DFT results

## scandium aluminum nitride ScAl₃N₄ (space group Pmm2), V_N⁰ center (next to 2 Al and 2 Sc), 32-atom host supercell, chemical potentials taken from the elemental phases
MACE-MPA-0 (machine-learned potential) results
defect formation energy: 4.09 eV

## titanium gallium arsenide Ti₂GaAs₃ (space group P6̄m2), V_As⁰ center (6-fold site), 24-atom host supercell, chemical potentials taken from the elemental phases
revPBE results
remark: doubtful: it includes the strain energy of another functional's geometry
defect formation energy: 3.18 eV

## scandium gallium nitride ScGaN₂ (space group Cm), Hᵢ⁰ center, +1% biaxial (112̄0) strain, 32-atom supercell, elemental reference states
PW91 results
remark: doubtful: it includes the strain energy of another functional's geometry
defect formation energy: 1.28 eV

## Mo₂SeTe₃ (space group P3m1), V_Te⁰ center (site 2 of 3), 24-atom host supercell, chemical potentials taken from the elemental phases
vdW-DF results
remark: doubtful: it includes the strain energy of another functional's geometry
defect formation energy: 1.88 eV